Calculations on an O atom (bonded to 1 In and 2 Ga; to 2 In and 2 Ga without the defect; 2.52 Å from the defect) at an O vacancy (charge +2; the missing O was bonded to 3 Ga; nearest metals Ga at 2.2 Å, Ga at 2.5 Å, Ga at 2.6 Å, Ga at 2.8 Å and Ga at 3.1 Å) in amorphous In-Ga oxide (In:Ga = 2:1) with r²SCAN (remark: such values missed their lab check; a learned potential made the glass; the structure isn't a minimum in HSE06) yield a nuclear quadrupole coupling constant C_Q of ¹⁷O of 5.20 MHz and an EFG tensor asymmetry of 0.44.

Calculations on the band of the bend of OH bonded to Al and Mo (mixed with the bend of NH bonded to three Al; one mode per cell) at the reacting site after the step O-H* + MoO2Cl2 → O-MoO2Cl* + HCl on (OH + H)/AlN(10-10) at full coverage (one OH atop each surface Al, one H atop each surface N) (lateral cell size 0.9 nm²) with r²SCAN+rVV10 (remark: not checked against measurements; the product may have lower forms) yield an IR intensity per cell with the field normal to the surface of 8.3 km/mol.

With r²SCAN on HSE06 geometries, we obtain for a Be-on-B substitution neighboring a Be-on-B substitution in hexagonal boron nitride (at the measured lattice, charge 0, spin 1, about C1 symmetry, nucleus: N with 2 B at 1.42 to 1.43 Å and 1 Be at 1.60 Å, 2.54 Å from the atom with the most spin) (remark: in a test radical the isotropic part was over 25% off the all-electron value) a ¹⁴N isotropic hyperfine coupling constant of 11.2 MHz and a dipolar hyperfine coupling T of ¹⁴N (A∥ = A_iso + 2T) of 4.70 MHz.

With r²SCAN+rVV10 with PBEsol's Born charges and ε∞, we obtain for a superlattice of alternating (111) layers of rock-salt MgO and ZnO (R-3m symmetry, 1/1 cation layers per period, zero-stress geometry, a ≤ b ≤ c in pseudocubic notation, single-domain state at constant strain and 0 K) (remark: not checked against measurements; r2SCAN+rVV10 misses the rise in permittivity seen in real (Be,Mg)O films) an effective dielectric permittivity across the layers for a field swing of ±1 MV/cm of 13.3, a polarization change ΔP⊥ under 1 MV/cm applied normal to the layers of 1.09 μC/cm² and a Wst (1 MV/cm, E ⊥ layers) of 0.55 J/cm³.

With r²SCAN, we obtain for an O atom (bonded to 2 In, 1 Ga and 1 Zn; 3.63 Å from the defect) at interstitial H (charge -1; as a hydroxyl; nearest metals In at 2.6 Å, In at 2.6 Å, Ga at 2.7 Å, In at 2.7 Å and Ga at 3.0 Å) in amorphous In-Ga-Zn-O (In:Ga:Zn = 3:2:1) (remark: such values missed their lab check; a learned potential made the glass; it may ionize in a larger cell; metals trap two of the electrons, and in HSE06 such forms are almost never as stable as charge +1) a nuclear quadrupole coupling constant C_Q of ¹⁷O of -2.54 MHz and an EFG tensor asymmetry of 0.70.

With r²SCAN on r²SCAN+rVV10 geometries, we obtain for a Zr atom (bonded to 4 Cl, and to 3 F of the surface) of intact adsorbed ZrCl4 on monoclinic HfO2 (-111) surface after fluorination (18.3 × 10¹⁴ F atoms/cm²) (coverage = 0.76/nm2) (remark: the surface is metastable, as it has a lower form; partly dissociated, with a bond stretched by over 18%) a Zr Bader charge (ground state) of 2.45 e, a net Bader charge of the core-ionized zirconium atom, core-hole charge included of 2.42 e and a screening electrons gained by the adsorbate with the core hole (Bader count, which overstates charge transfer) of 0.18.

Calculations on the aqueous cleavage of the Zn-S bond of Zn(OH)(H2O)2-SH (a cluster model of ZnS) by water (3 further explicit waters, in pure water, hydrolysis) with ωB97M-V/C-PCM//B3LYP-D4 (remark: this method missed its lab check; includes the metal's uptake of water; the metal may hold too few waters) yield a Gibbs free energy of the reactant complex relative to the separated reactants at 25 °C of -20.8 kJ/mol, a free-energy barrier from the separated reactants for Zn–O bond formation and Zn–S bond cleavage at 25 °C of 42.1 kJ/mol and a ΔGPC relative to isolated reactants (T = 25 °C) of 35.8 kJ/mol.

Calculations on the product complex of the gas-phase reaction MoO2(acac)2 + Si(NH2)3 → MoO(acac)2 + Si(O)(NH2)3 (doublet; second reactant: a molecular model of a K centre, which is a threefold Si with an unpaired electron; surface modeled: silicon nitride; acac: acetylacetonate) with ωB97X-V yield a d(Mo–O) for the bond broken by the reaction of 1.90 Å, a MBO(Mo–O) for the bond broken during the reaction of 0.89, a distance between the Si and O atoms that become bonded in the reaction of 1.64 Å and a Si–O Mayer BO (bond made in the reaction) of 1.09.